Calculations on Ga on In's site next to Ga on In's site in bixbyite In2O3 in Ia-3 (charge +1, spin 1/2, on the In site with 6 O at a mean 2.18 Å and the In site with 6 O at a mean 2.19 Å, about C1 symmetry, nucleus: In with 6 O at 2.09 to 2.32 Å, 4.85 Å from the atom with the most spin) with PBEsol on HSE06 geometries (remark: the isotropic part lacks core polarization) yield an A_iso(¹¹⁵In) of -40.4 MHz and an axial hyperfine parameter b for indium-115 (with A∥ = a + 2b) of 1.56 MHz.

With r2SCAN+rVV10, we obtain for Be-substituted wurtzite CaO (4 Be replacing Ca, 16 formula units) (single stress-free SQS cell, P1) (remark: not checked against measurements; the wurtzite cell is probably only metastable; the wurtzite cell's phonons weren't tested) a mean distance between calcium and its coordinating neighbours of 2.328 Å, a Ca-site ECoN of 5.2, a mean distance between beryllium and its coordinating neighbours of 1.607 Å and a Be-site ECoN of 3.2.

Calculations on the reaction O-H* + In(acac)3 → O-In(acac)2* + Hacac (first ligand exchange) on hydroxylated rutile-SnO2(110) carrying 4.7 terminal OH nm⁻² and 4.7 bridging OH nm⁻² (periodic surface cell, 1.29 nm²) with transition-state theory on r2SCAN+rVV10 (remark: this method missed its lab check on barriers; crowded by its periodic images; sensitive to the slab's thickness; the products lie above the transition state; the saddle may be that of another motion) yield a log10[k(100 °C)/s⁻¹], starting from the adsorbed state of 10.1, a log10[k(200 °C)/s⁻¹], starting from the adsorbed state of 10.7, a log10[k(300 °C)/s⁻¹], starting from the adsorbed state of 11.1 and a log10[k(400 °C)/s⁻¹], starting from the adsorbed state of 11.4.

With r2SCAN+rVV10, we obtain for Hf0.5Zr0.5O2 with the monoclinic P21/c structure, Tb acceptors on 6.25% of the cation sublattice, O-site vacancies (1.56%) providing charge compensation (unstressed, disorder represented by a single Hf15Zr15Tb2O63 quasirandom cell) a density ρ of 7.919 g cm⁻³ and an effective frequency of the polar lattice vibrations of 343 cm-1.

Calculations on Mn/Cu(100) (single adatom, 1.5% biaxial compression) with transition-state theory on PBEsol with r2SCAN+rVV10's prefactor (remark: not checked against measurements) yield a hopping rate per path in the easiest direction at 25 °C of 32000 s⁻¹, a hopping rate per path in the easiest direction at 100 °C of 1.3e+06 s⁻¹, a hopping rate per path in the easiest direction at 250 °C of 8.9e+07 s⁻¹ and a hopping rate per path in the easiest direction at 400 °C of 9.2e+08 s⁻¹.

Calculations on the product complex of the gas-phase ligand exchange Pt(acac)2 + AlI3 → Pt(acac)I + Al(acac)I2 (singlet; acac: acetylacetonate) with PW6B95-D3(BJ)//ωB97X-D3(BJ) (remark: not checked against measurements) yield an enthalpy minus the summed enthalpies of the isolated reactants, all at 298 K of -218.4 kJ mol⁻¹.

With r2SCAN, we obtain for cation-codoped polar orthorhombic ZrO2 containing Ca (3.12% of cation sites) and W (3.12% of cation sites) (zero pressure, single Zr30CaWO64 SQS realization, uniform (no nucleation or domain walls) switching through the tetragonal phase) (remark: not checked against measurements) an energy barrier for polarization reversal of 33.0 meV per formula unit, an E_reversed − E_initial (dopants fixed in place) of -3.8 meV per formula unit and a Ps = ΔP/2 along the c axis of 50.2 μC cm⁻².

With HSE06 (partly with r2SCAN force constants) + T-matrix and Boltzmann transport, we obtain for H on the N site in beta-trisilicon tetranitride (Wyckoff 2c N site on the threefold axis, charge state -2, H displaced off the site like an interstitial next to a vacancy, without free-carrier scattering, defect density 1×10^20 cm^-3, averaged over directions) (remark: the same calculation in r2SCAN missed its lab check on dopants that give free carriers; the defect's scattering is probably a little low; this method makes the pure crystal's conductivity far too high; rough, as an atom is too loosely held to be harmonic) a lattice thermal conductivity at 300 K with a boundary scattering length of 20 nm of 17.3 W m-1 K-1, a lattice thermal conductivity at 300 K with a boundary scattering length of 100 nm of 33.7 W m-1 K-1 and a lattice thermal conductivity at 300 K with a boundary scattering length of 1000 nm of 60.7 W m-1 K-1.

With rev-vdW-DF2, we obtain for an ordered monolayer of the phosphonic acid C11H25O3P (R-PO(OH)2 → RPO3H* + H*, R = undecyl, H* on a surface anion) on bare (10-10)-oriented GaN surface (Γ = 4.06 molecules nm⁻², 2/cell) (remark: this kind of calculation missed its lab check; protons moved, so the layer isn't quite the equation's product) a coating thickness t (highest atom of the surface before coating to highest atom of the monolayer, H ignored) of 13.4 Å.

Calculations on H at an interstitial site adjacent to N on the O site in HfO2 (hafnium dioxide) in Pca2_1 (charge +1, spin 1/2, on the O site with 3 Hf at a mean 2.10 Å, about C1 symmetry, nucleus: Hf with 6 O at 2.02 to 2.21 Å and 1 N at 2.49 Å, 2.49 Å from the atom with the most spin) with HSE06 (remark: this charge is never the stable one; the electron may be partly the host's own; the isotropic part lacks core polarization) yield a ¹⁷⁷Hf isotropic hyperfine parameter a_iso of 10.4 MHz and a ¹⁷⁷Hf dipolar HFC A_dip (A∥ = A_iso + 2A_dip) of 7.50 MHz.

Calculations on the etch step (*O)2SiF2 + H2O(g) → (*O)SiF2(OH) + *OH (H2O breaking the Si-O back bond; once the site has reacted with 1 HF) on amorphous SiO2 terminated with free OH groups at 1.4 per nm² (at the silicon atom that originally has 1.58 and 1.58 Å Si-F bonds and 1.59 and 1.61 Å Si-O bonds, losing the 1.61 Å bond, 1.45 nm² per cell) with transition-state theory on r2SCAN+rVV10 (remark: this method missed its lab check on barriers; one patch of a glass that a learned potential made; one site of one small amorphous model; the surface is metastable, as it has a lower form) yield a base-10 logarithm of the reaction rate in s⁻¹ per unoccupied site, starting from the gaseous reactant at 1 Torr and 25 °C of -9.1, a base-10 logarithm of the reaction rate in s⁻¹ per unoccupied site, starting from the gaseous reactant at 1 Torr and 250 °C of -4.5, a base-10 logarithm of the reaction rate in s⁻¹ per unoccupied site, starting from the gaseous reactant at 1 Torr and 600 °C of -1.9, a log base 10 of the per-second reaction rate constant of the adsorbed species at 25 °C of -6.3, a log base 10 of the per-second reaction rate constant of the adsorbed species at 250 °C of 1.5 and a log base 10 of the per-second reaction rate constant of the adsorbed species at 600 °C of 5.7.

With rev-vdW-DF2, we obtain for the reaction Mo(C6H6)2* + O* → Mo(C6H6)* + cyclo[CH(O)CHCHCHCHCH]* on Mo(321) (remark: this method missed its lab check; an adsorbate's ring lies on the surface, and has nearly left its metal; the barrier may be far too high, as the path may not begin at the reactant's lowest pose; only an estimate, as no saddle converged) a reaction barrier referenced to the separately adsorbed reactants of 2.51 eV.

With r2SCAN, we obtain for the 60 In atoms in a-In-Zn-O (cation ratio In:Zn = 5:1) (quenched structure 6, no defects) (remark: such values missed their lab check, which had only other elements; a learned potential made the glass) a ¹¹⁵In C_Q magnitude averaged over all sites of 209 MHz, an average magnitude of C_Q(¹¹⁵In) for the 29 In atoms bonded to 5 O of 212 MHz and an average magnitude of C_Q(¹¹⁵In) for the 29 In atoms bonded to 6 O of 203 MHz.

Calculations on F_O in amorphous In-Ga-Zn-O (In:Ga:Zn = 2:2:1) (O site, originally CN = 4 with r(O–Zn) = 1.98, 1.99 Å and r(O–In) = 2.13, 2.33 Å, EC − EF = 0, w.r.t. ½F2 and ½O2) with DD-PBE0 (remark: a learned potential made the glass; not checked against measurements; one site in one model; includes a lasting rearrangement of the glass) yield a defect formation energy E^f[X^q] for q = +1 of -0.40 eV.

With LAK on r2SCAN geometries, we obtain for the nearest metal to an H on metal at an O vacancy holding two H (charge 0) in a-In-Ga-O (cation ratio In:Ga = 3:1) (remark: such values missed their lab check; a learned potential made the glass) a mean absolute ⁷¹Ga NQCC (C_Q) across 9 sites where that atom is Ga of 21.5 MHz, a smallest absolute ⁷¹Ga NQCC (C_Q) across 9 sites where that atom is Ga of 12.2 MHz, a largest absolute ⁷¹Ga NQCC (C_Q) across 9 sites where that atom is Ga of 34.3 MHz, a standard deviation (1σ) of the magnitude of the ⁷¹Ga quadrupolar coupling constant C_Q over 9 sites where that atom is Ga of 8.2 MHz, a mean absolute quadrupolar coupling constant C_Q (e²qQ/h) of ⁷¹Ga over the 6 sites with 3 O and 1 H neighbours of 19.7 MHz and a mean absolute quadrupolar coupling constant C_Q (e²qQ/h) of ⁷¹Ga over the 3 sites with 4 O and 1 H neighbours of 25.0 MHz.

With ωB97M-V/SMD//B3LYP-D4, we obtain for the sixth transition state in the aqueous cleavage of the Si-N bond of Si(NH2)2F-N(SiH3)2 (a cluster model of silicon nitride) by H3PO4 with H3O⁺ (3 further explicit waters, etchant at 1 mol/L, its parts already together, associative path; at this point: Si-N breaks) a WBI of the Si–N bond to the leaving group of 0.12, an intrinsic atomic orbital (IAO) charge on the Si center of 1.88 e and a q_IAO(leaving N) of -1.16 e.

With rev-vdW-DF2, we obtain for the band of the Mo-F stretch of F bonded to Mo (mixed with the Al-F stretch of F bonded to Al and Mo; one mode per cell) at the reacting site after the step MoF6 → MoF5* + F* on clean Al(111) surface (supercell cross-section 1.1 nm²) (remark: the product may have lower forms) an average length of the stretching bonds of 1.904 Å.

With HSE06, we obtain for Li on the Sc site in bixbyite scandium(III) oxide (Wyckoff site 8a, coordination number 6 with O ligands, mean distance 2.12 Å, each chemical potential equal to the energy per atom of the pure element) (remark: a hybrid suits this metal reservoir poorly; not checked against measurements) a ΔHf (EF = E_VBM + Eg/2) of 5.94 eV, a most stable charge state with the Fermi level at midgap of -2 e, an E_f(q = +3, EF = E_VBM) of 6.71 eV, an E_f(q = +2, EF = E_VBM) of 7.01 eV and an E_f(q = -2, EF = E_VBM) of 11.65 eV.

With r2SCAN ΔSCF on r2SCAN+rVV10 geometries, we obtain for an Al atom (bonded to 3 Cl, and to F of the surface) of intact adsorbed AlCl3 on Si(100)-(2×1) with two F atoms per dimer, one at each end (surface coverage 0.85 nm⁻²) (remark: not checked against measurements; at best metastable, as a reacted form is lower) an EB(Al 2p3/2) − EB(Al 2p3/2 of Al bonded to 3 Cl in gas-phase AlCl3) of -1.24 eV, an Al 2p3/2 initial-state shift vs. Al bound to 3 Cl in AlCl3(g) of 0.23 eV and a final-state effect on the Al 2p3/2 core-electron binding energy shift from Al bonded to 3 Cl in gaseous AlCl3 of -1.47 eV.

Calculations on Cu at an interstitial site adjacent to Ga on the Al site in sapphire (aluminium oxide) (charge +2, spin 1/2, about C1 symmetry, nucleus: Ga with 6 O at 1.86 to 2.17 Å, part of the defect, 3.76 Å from the atom with the most spin) with HSE06 (remark: the isotropic part lacks core polarization) yield an A_iso(⁶⁹Ga) of 5.21 MHz and a ⁶⁹Ga anisotropic hyperfine parameter b (A∥ = a + 2b) of 1.28 MHz.

Calculations on the gas-phase abstraction by O from the cobalt complex Co(tmeda)Cl2, yielding Co(CH3N(CH2)CH2CH2N(CH3)CH3)Cl2 and OH (tmeda: tetramethylethylenediamine) with r2SCAN-D4//ωB97X-D3(BJ) (remark: the same calculation in ωB97M-V missed its lab check on activation energies; the saddle lies below the separated products; a far lower saddle may exist) yield an enthalpic barrier on the quartet potential energy surface at 298 K with respect to infinitely separated reactants of -179.5 kJ mol⁻¹.

With PBEsol, we obtain for Ni2Al3 in P-3m1 (D5₁₃ lattice, pulled along [2-1-10], other five stress components held at zero) (remark: the same calculation in r2SCAN missed its lab check; in r2SCAN an instability sets in before the peak) an ideal tensile strength σ_ideal at the first Cauchy stress maximum of 25.8 GPa.

With r2SCAN, we obtain for a Zn atom (bonded to 4 O; 2.89 Å from the defect) at two interstitial H from a split H2 (charge 0; as one H on metal and a hydroxyl; the metals nearest to either H are Zn at 1.7 Å, Zn at 1.7 Å, Zn at 2.3 Å, Zn at 2.4 Å and Zn at 2.6 Å) in a-In-Zn-O (cation ratio In:Zn = 1:5) (remark: not checked against measurements; a learned potential made the glass; with the core hole its sign may differ) a ΔEB(Zn 1s, initial state) with respect to the pristine-film Zn average of 0.19 eV and a Zn 1s BE shift (initial state only, same atom, defective minus pristine) of 0.14 eV.

With r2SCAN, we obtain for an extra Mn atom in organosilicate glass (SiCOH) with one methyl group to each Si (Fermi level at mid-gap) (remark: not checked against measurements; the glass is a bond-switching model; a higher charge may be more stable; no lower charge was tried) a thermodynamically stable charge state of 0.00 e.

With r2SCAN, we obtain for an O atom (bonded to 2 In and 2 Ga; 2.51 Å from the defect) at interstitial H (charge +1; as a hydroxyl; nearest metals Ga at 2.4 Å, Ga at 2.4 Å, Ga at 2.4 Å, In at 2.8 Å and In at 2.9 Å) in amorphous In-Ga oxide (In:Ga = 2:1) (remark: such values missed their lab check; a learned potential made the glass) a nuclear quadrupole coupling constant C_Q of ¹⁷O of -1.94 MHz and an electric field gradient asymmetry parameter of 0.51.

Calculations on V-doped β-Ga2O3 (C2/m, 8.33% of Ga sites substituted, 3.2×10²¹ cm⁻³) (ordered array of neutral impurities, 6 nearest-neighbor O, pure host's r2SCAN lattice, spin-orbit coupling neglected) with r2SCAN (remark: not checked against measurements) yield a valence-band shift ΔEv relative to the undoped crystal, aligned at the host cores of -0.029 eV, a spectral weight retained by the valence band edge of 98 %, an atom-projected weight of V at the valence band edge EV of 0.3 %, an Ev(minority spin) − Ev(majority spin) of 0.006 eV, an energy shift of the bottom of the conduction band on doping, with the cores of the host atoms lined up of 0.228 eV and a spectral weight retained by the conduction band edge of 92 %.

Calculations on the aqueous [Sn(C2H3O2)(OH)(H2O)] complex (distorted trigonal pyramidal, singlet, ligand bound by 1 carboxyl O; ligand, in any protonation state: acetate) with ωB97M-V/SMD//B3LYP-D4 with no outer waters yield an intrinsic atomic orbital partial charge on tin of 1.15 e, an IAO-based charge of coordinated acetate of -0.61 e, a net charge of the coordinated OH group in the intrinsic atomic orbital basis of -0.61 e, an IAO fragment charge of coordinated H2O of 0.07 e and an IAO charge on the most positive H of 0.426 e.

With DD-RSH-CAM, we obtain for Ge on the Mg site in ordered Mg0.75Cd0.25Te in P-43m (atomically ordered alloy) (remark: a further charge may be stable) a highest stable defect charge state of 2 e and a lowest stable charge state of -1 e.

Calculations on the Si-N cleavage reaction in silicon nitride wet etching by aqueous H2PO4⁻ (model cluster Si(NH2)F2-NHSiH3) (1 M etchant, 3 more waters treated explicitly, associative channel, distinct from the lowest-lying path found) with LC-ωPBE-D3(BJ)/SMD//B3LYP-D4 (remark: this method missed its lab check; the vibrations don't confirm a saddle; ωB97M-V's Si-N barriers are far below those from measured etch rates) yield a Gibbs free energy barrier at 25 °C (largest rise from the reactants or any preceding minimum) of 37.6 kJ mol⁻¹.

Calculations on a Ga atom (bonded to 4 O; 3.84 Å from the defect) at an O vacancy (charge 0; the missing O was bonded to 2 In and 2 Ga; nearest metals Ga at 1.0 Å, Ga at 2.2 Å, In at 2.2 Å, In at 2.8 Å and Ga at 3.2 Å) in a-In-Ga-O (cation ratio In:Ga = 1:5) with r2SCAN (remark: not checked against measurements; a learned potential made the glass; with the core hole its sign may differ) yield a ΔEB(Ga 1s, initial state) with respect to the pristine-film Ga average of 0.48 eV and a Ga 1s BE shift (initial state only, same atom, defective minus pristine) of 0.13 eV.

With rev-vdW-DF2, we obtain for C2H5 adsorbed on the θ-phase CuAl2 (101) surface, Al/Cu-terminated (cell cross-section 1.41 nm^2) (remark: the surface itself rearranges; at best metastable in rev-vdW-DF2; may be far too high, as forms that rebuild the surface were set aside) a Φ at 9.2 adsorbates per nm² of 3.90 eV, an average QTAIM (Bader) charge per adsorbate at 9.2 nm⁻² of -0.64 e, a Φ at 9.9 adsorbates per nm² of 3.91 eV and an average QTAIM (Bader) charge per adsorbate at 9.9 nm⁻² of -0.62 e.

Calculations on CH3CH(CH3)OH* dissociation to CH3C(CH3)OH* + H* on Cl/Ir(111) with 7.8 Cl atoms/nm² (cell cross-section 1.03 nm^2) with RPBE//rev-vdW-DF2 (remark: the barrier may be too high, as the path starts above the reactants' lowest state; the search may have missed a lower arrangement of the layer; the barrier may be too low, as DFT didn't follow the whole path; any barrier to entering the layer is left out) yield a TS energy vs. gas-phase reactant of 1.63 eV.